PBEsol on HSE06 geometries run on diamond cubic Si (Fd-3m), interstitial Os, charge +1, spin 1/2, about D2d symmetry, nucleus: Si with 4 Si at 2.33 to 2.36 Å, 4.79 Å from the atom with the most spin, mean of 4 alike (remark: sensitive to the k-mesh; the isotropic part lacks core polarization) finished: ²⁹Si isotropic hyperfine coupling constant = 3.28 MHz, ²⁹Si dipolar hyperfine coupling T (A∥ = a_iso + 2T) = 0.19 MHz
transition-state theory on r2SCAN+rVV10 run on amorphous Si₃N₄ surface with 4.3 NH₂ nm⁻² and 4.3 NH nm⁻², reaction N-H* + SiMe3(NEt2) → N-SiMe3* + HNEt2 (SiMe3(NEt2) = (diethylamino)trimethylsilane), 1.16 nm² cell, gas at 10 Pa (remark: this method missed its lab check on sticking probabilities; its edge-sharing tetrahedra may be unusually reactive; one patch of a glass that a learned potential made; the slab has a lower form) finished: Arrhenius activation energy of the reaction from the adsorbed state at 250 °C = 1.49 eV, log10 of the attempt frequency for reaction from the adsorbed state in s⁻¹ at 250 °C = 10.7, log10(k/s⁻¹) from the adsorbed state at 250 °C = -3.7, log10 of the rate constant of the reverse reaction in s⁻¹ at 250 °C = -5.2, log10 of the fraction of impinging molecules that react at 250 °C = -15.1
LAK + Boltzmann transport run on D019 Al3Y(0001) with one adsorbed O atom per cell, 137 Å² surface cell (remark: the same calculation in r2SCAN missed its lab check on pure metals; includes a change of the whole surface's reconstruction) finished: diffusivity of surface scattering, 1 - p (0 if perfectly specular) = 0.600, thickness-normalised excess resistivity Δρ·d for one surface of a thick film = 34.42 μΩ cm nm, non-specular (diffuse) scattering cross section per defect = 38.7 Å², rise in ρd above the clean-surface value, normalised to one defect per nm² = 22.19 μΩ cm nm
r2SCAN+rVV10 run on δ-ZnCl₂(100) surface, top Zn atom (originally bonded to 4 Cl) carrying 2 CH3CN, 1.82 nm² cell (remark: a state may be metastable) finished: Zn Bader charge = 1.31 e, total net charge on the ligands (Bader) = 0.17 e, Δz of the Zn atom (positive outward) = 1.19 Å, minimum Zn-surface bond length = 2.27 Å, number of bonds still linking the Zn atom to the surface = 2
r2SCAN run on amorphous In-Ga-Zn oxide (In:Ga:Zn = 1:2:1), O atom (bonded to 1 In and 3 Ga; to 1 In and 2 Ga without the defect; 2.52 Å from the defect) at an O vacancy holding two H (charge 0; as two H on metals; the missing O was bonded to 1 Ga and 3 Zn; nearest metals Zn at 1.7 Å, Zn at 1.9 Å, Zn at 1.9 Å, Ga at 2.4 Å and In at 3.5 Å) (remark: not checked against measurements; a learned potential made the glass; includes a lasting rearrangement of the glass; with the core hole its sign may differ) finished: initial-state ΔBE(O 1s) vs. the O mean in the defect-free film = -0.49 eV, initial-state ΔBE(O 1s) vs. the same atom without the defect = -0.07 eV
r2SCAN+rVV10 run on amorphous HfO₂ surface bearing 6.7 OH groups per nm², reaction O-H* + HfCp(NMe2)3 → O-Hf(C5H5)(NMe2)2* + HNMe2 (HfCp(NMe2)3 = (cyclopentadienyl)tris(dimethylamido)hafnium) at a full inhibitor layer of aniline (bound by aniline + OH* → C6H6N* + H2O; 4.2 per nm²), 1.19 nm² cell (remark: not checked against measurements; a surface atom is drawn up, over an unknown barrier; one patch of a glass that a learned potential made) finished: reaction energy to the fully separated products, referenced to the separated reactants = 0.97 eV
r2SCAN+rVV10 run on Hf₀.₅Zr₀.₅O₂:Ga (6.25 cat%) in the monoclinic P21/c phase with compensating V_O on 1.56% of sites, clamped to the polar phase's (111) plane at +2% biaxial strain, in its own lowest orientation, one quasi-random Hf15Zr15Ga2O63 cell finished: average Born effective charge of Ga = 3.49 e, average Born effective charge of Hf = 5.16 e, average Born effective charge of Zr = 5.25 e, average Born effective charge of O = -2.59 e
r2SCAN run on Gd-substituted polar orthorhombic Hf₀.₂₅Zr₀.₇₅O₂ with Gd on 12.5% of cation sites and 3.12% of the O sites vacant to compensate it, stress-free, one quasi-random Zr21Hf7Gd4O62 cell (remark: not checked against measurements; the polar phase is strongly distorted; a more distorted form of the stress-free polar phase is lower) finished: orientationally averaged ε_∞ = 4.82
PBE0-D3(BJ)//ωB97M-V run on gas-phase reaction Sc(acac)3 → Sc(CH3C(O)CHC(CH2)O)(acac) + Hacac, Hacac: acetylacetone (enol), acac: acetylacetonate (remark: the same calculation in ωB97M-V missed its lab check on main-group barriers; the saddle lies below the separated products) finished: activation enthalpy at 298 K (one step) = 170.2 kJ mol⁻¹
r2SCAN + a wind-force scattering model run on Cu (Fm3̄m, no. 225), vacancy-mediated jump of one Zn solute atom into an adjacent vacant Cu site, 2.53 Å jump with fractional vector 0, 0.5, 0.5 (remark: this method missed its lab check) finished: K (= Z*_w·ρ, j ∥ jump direction, negative along the electron flow) = -70 μΩ cm
HSE06 run on one N atom replacing one O atom in a-InGaZnO₄, mean over 6 sites with 1 In + 1 Ga + 1 Zn around the replaced O (remark: a learned potential made the glass; not checked against measurements, and a related check on crystals missed) finished: ΔE_rxn of O vacancy filling (½N₂ reference, charge 0 → -1, E_F = E_C, negative when favored) = 0.02 eV, ΔE_rxn of O vacancy filling (½N₂ reference, charge +2 → -1, E_F = E_C, negative when favored) = 0.04 eV
LDA run on MgO:Be (rock salt, 2 Be_Mg in 16 f.u.), one quasi-random cell, (001) film at -1% biaxial strain, space group P1, pseudocubic axes a ≤ b (remark: the same calculation in PBEsol on the r2SCAN+rVV10 structure missed its lab check) finished: ε_∞,aa = 3.12, bb component of the electronic dielectric tensor = 3.14, ε^∞_cc = 3.15
PBE0-D3(BJ)//ωB97X-D3(BJ) run on the gas-phase ion-pair formation e⁻ + RuI2(CO)3 → RuI2(CO)2⁻ + CO⁺ + e⁻ (remark: not checked against measurements) finished: thermochemical onset at 0 K = 12.19 eV
PBEsol ΔSCF on HSE06 geometries run on bilayer of a-HfO₂ on top of a-SiO₂, Si atom (bonded to 3 O at 1.66 to 1.70 Å and 1 Hf at 2.86 Å; 1.4 Å from the defect's centre; 0.9 Å into the amorphous SiO2 from the interface) at an O vacancy (charge 0; 0.3 Å into the amorphous HfO2 from the interface) in a stack (remark: atoms' shifts narrowly missed their lab check; one small model of the interface; the frozen core made Si's shifts 12% too large in test molecules) finished: Si 2p CLS vs. mean BE inside defect-free a-SiO₂ = -1.58 eV, initial-state component of the Si 2p binding-energy shift, referenced to the average peak position inside the pristine a-SiO₂ = -0.83 eV, final-state contribution to the Si 2p core-level shift relative to the mean line inside defect-free amorphous SiO₂ = -0.75 eV
LAK on r2SCAN geometries run on In-Ga-Zn oxide (amorphous, 1:3:6 metal atomic ratio), O atom (bonded to 2 In, 1 Ga and 1 Zn; 3.16 Å from the defect) at an O vacancy holding one H (charge -1; as H on metal; the missing O was bonded to 1 In, 2 Ga and 1 Zn; nearest metals Ga at 1.7 Å, Ga at 1.7 Å, Zn at 1.9 Å, In at 2.6 Å and Ga at 3.2 Å) (remark: such values missed their lab check; a learned potential made the glass; metals trap two of the electrons, and in HSE06 such forms are almost never as stable as charge +1) finished: C_Q (e²qQ/h) of ¹⁷O = 1.82 MHz
PBE0-D3(BJ)//ωB97X-D3(BJ) run on gas-phase dissociative ionization e⁻ + Ti(MeCp)Cl3 → Ti(MeCp)Cl2 + Cl⁺ + 2 e⁻ (remark: not checked against measurements) finished: thermochemical onset at 0 K = 16.56 eV
ωB97M-V//r2SCAN+rVV10 run on NH3 adsorbed on GaN(10-10), with one OH on each top Ga and one H on each top N, coverage 1.01 per nm², intact (remark: not checked against measurements) finished: energy of adsorption, negative when adsorption is favorable = -0.49 eV
RPBE//r2SCAN+rVV10 run on clean AlN(10-10), neutral Ga atom on Al's site, 1.23 nm² cell (remark: r2SCAN+rVV10 missed its lab check) finished: ΔE_seg from layer 6 to the surface layer, negative when the atom prefers the surface layer = -0.41 eV, energy change on moving the atom from the sixth layer to the second layer = 0.05 eV, subsurface segregation energy from layer 6 to layer 3, negative if favored = -0.03 eV, energy of the atom in the fourth layer relative to the sixth layer = -0.01 eV
rev-vdW-DF2 run on CH₃CCHC(CH₃)O adsorbed on the Al/Sc-terminated Al₃Sc(111) surface finished: net charge of the adsorbed species by Bader analysis = -2.14 e, work function change upon adsorption at one adsorbate per 1.16 nm² = -0.62 eV, largest harmonic frequency of the adsorbed species = 3032 cm-1
ωB97X-D3(BJ) run on the gas-phase ligand exchange Mo(CH2CHCH2)Cp(CO)2 + AlCl3 → MoCpCl(CO)2 + Al(CH2CHCH2)Cl2 finished: entropy of reaction at 298 K and 1 bar = 47.7 J/(mol K), zero-point energy difference (products minus reactants) = -7.0 kJ mol⁻¹
LAK on r2SCAN geometries run on S-doped InAs (F-43m, 2.8×10²⁰ cm⁻³, 1.56% of As sites substituted), periodic array of neutral dopants, at the undoped r2SCAN+rVV10 lattice, no spin-orbit coupling (remark: the same calculation in HSE06 missed its lab check; the sampled k-points may miss some valleys) finished: E_F − E_V = 1.637 eV, optical band gap widening = 1.129 eV, electron conductivity effective mass = 0.251 m_0, unscreened plasma energy ħω_p = 1.23 eV
rev-vdW-DF2 run on NbSi₂(101̄0) surface (P6₄22, no. 181), outer planes as cut: Si/Nb2/Si/Si2 at depths of 0.0/0.8/1.5/2.2 Å (remark: not checked against measurements) finished: WF = 4.46 eV [experimental value: NbSi2 (P6222): work function 4.18 eV (298 K)]
PBE0-D3(BJ)/SMD//B3LYP-D4 run on Ge–Ge bond scission by HF₂⁻ in water for the germanium model cluster Ge(OH)₃–GeH₃, 3 further explicit waters, etchant at 1 mol/L, associative path (remark: this method missed its lab check; ωB97M-V's barriers for Ge and SiGe are far above those from measured etch rates) finished: effective activation Gibbs energy at 25 °C (maximum rise above the lowest preceding minimum, reactants included) = 135.4 kJ mol⁻¹, per-bond log10 TST rate (rate in s⁻¹) for 1 M etchant at T = 25 °C = -10.9
r2SCAN run on low quartz (SiO₂), complex formed by a germanium-for-silicon substitution and an oxygen interstitial, charge -1, C1 symmetry, atom: the defect's O, with 1 Si, 1 Ge and 1 O as neighbours finished: highest local vibrational mode (LVM) frequency with only this atom allowed to move = 604 cm-1, Einstein wavenumber along the intermediate principal axis (all other atoms fixed) = 573 cm-1, single-atom vibrational frequency in the softest direction with all other atoms frozen = 280 cm-1
RPBE//rev-vdW-DF2 run on CH₃/Mo₅Si₃(110) (Si-terminated) (remark: the same calculation in rev-vdW-DF2 missed its lab check on binding energies) finished: Gibbs adsorption energy within the harmonic approximation at 200 °C and 10 Pa = -0.51 eV, Gibbs adsorption energy within the harmonic approximation at 300 °C and 10 Pa = -0.26 eV, Gibbs adsorption energy within the harmonic approximation at 400 °C and 10 Pa = -0.02 eV
r2SCAN-D4//PBE0-D3(BJ) run on gas-phase reaction Pt(thd)2 → Pt(thd) + thd, thd: 2,2,6,6-tetramethyl-3,5-heptanedionato (remark: not checked against measurements) finished: ΔH_diss(298 K) of the bond = 491.1 kJ mol⁻¹
PBEsol run on Si substituting for Co at the coincidence interface of B20 CoSi(001) with TiN(001), one antisite atom per 0.77 nm², matched at 4:9 surface cells, rotated by 0°, TiN strained by -2.4% and -2.4% (remark: not checked against measurements; an idealized interface, with no sites tried inside the TiN; the interface was relaxed in a higher electronic state) finished: impurity segregation energy at the most favourable site with respect to a substitutional lattice site in bulk CoSi (negative = exothermic) = -2.12 eV
CCSD(T)//PBE0-D3(BJ) run on gas-phase reaction As(NHtBu)3 → As(NH2)(NHtBu)2 + Me2C=CH2 (remark: not checked against measurements) finished: enthalpy of activation at 298 K (one step) = 281.8 kJ mol⁻¹
HSE06-D3(BJ)//r2SCAN+rVV10 run on fluorinated β-Ga₂O₃(010) with 11.6 F/nm², reaction Ga(dmae)* + F* + Hdmae(g) → Ga(dmae)2* + HF(g) (dmae = 2-dimethylaminoethoxide) at a top Ga atom (originally bonded to 3 F and 2 O), 1.37 nm² cell (remark: not checked against measurements; a state may be metastable; the surface is metastable, as it has a lower form) finished: ΔE_rxn for the ligand-uptake step = -0.67 eV
ωB97X-D3(BJ) run on gaseous GaMe2(CH2SiMe3), name: dimethyl(trimethylsilylmethyl)gallium finished: shortest distance from the central gallium atom to a ligand carbon atom = 1.961 Å, longest center-to-ligand Ga–C distance = 1.972 Å, C-Ga-C bond angle (min.) = 119 °, maximum C-Ga-C angle = 120 °
LDA run on polar orthorhombic (Pca21) HfO2 with Sr on 6.25% of the cation sites and compensating vacancies on 3.12% of the O sites, (001) film at -2% biaxial strain, one quasi-random Hf30Sr2O62 cell, single domain, axis 1 the long one and 3 along the polarization as counted from fluorite (remark: not checked against measurements) finished: d33,f (clamped film, out-of-plane) = -2.89 pm/V
r2SCAN+rVV10 run on HNEtMe adsorbed on a free monolayer of MoS2, coverage 0.72 per nm², intact finished: shortest nonbonded distance from N of the adsorbed species to S of the substrate surface = 3.23 Å